First-principles data

Bi₂As₂SeTe₅, freestanding sheet, with the lattice vectors of Bi₂Sb₂SeTe₅ by DFT-PBEsol (remark: doubtful) => electron affinity 4.68 eV
BiSbS₃, freestanding sheet by HSE06@PBE => electron affinity 5.10 eV